Simulation summary

| formula | space group | method | calculated band gap [eV] |
|---|---|---|---|
| Rb2PtF6 | P-3m1 | PBEsol | 2.51 |